Calculated properties

crystal  case  theory  remark  substitution energy [eV]
NiAs-type TiS  copper atom occupying a titanium lattice site, 1-in-18 replacement  r2SCAN+SOC  doubtful: it includes the strain energy of another functional's geometry  2.57